Within PBE, B1 zirconium carbide is found to have a B0 of 222 GPa. In experiments on it, the bulk modulus is 206 GPa (298 K).
Within non-SCC DFTB (tight binding), 2H-silicon carbide (B4-type starting model) is found to have a B0 of 195 GPa. As measured, SiC (β (cubic), F-43m) has a bulk modulus of 224 GPa.
ordered Ta₀.₅Nb₀.₅C in P6̄ was studied in PET-MAD-S 1.6 (machine-learned potential), where its B0 equals 261 GPa.
Within PET-OMAD-S (machine-learned potential), Pb₃S₂Se in Cmcm is found to have a B0 of 52 GPa.
Sn₂Si₂CGe₃ in R3m was studied in PET-OMat-S (machine-learned potential), where its B0 equals 60 GPa.
Ag3Hg in Pm-3m (on the lattice of Ti3Hg) was studied in PBEsol, where its B0 equals 137 GPa.
Si₃CO₈ in C2 was studied in SevenNet-0 (machine-learned potential), where its B0 equals 30 GPa.
Al₂Sc₅N₇ in I4̄m2 was studied in MACE-MPA-0 (machine-learned potential), where its B0 equals 153 GPa.
CaCdHg6S8 in P-42m was studied in LDA, where its B0 equals 62 GPa.
AgTaW₂ in Cmm2 was studied in EAM (force field), where its B0 equals 194 GPa.
Within PET-OMat-S (machine-learned potential), ordered GaAs₀.₇₅Sb₀.₂₅ in Amm2 is found to have a B0 of 54 GPa.
Within PET-OMAD-S (machine-learned potential), TlGaPAs in R3m is found to have a B0 of 58 GPa.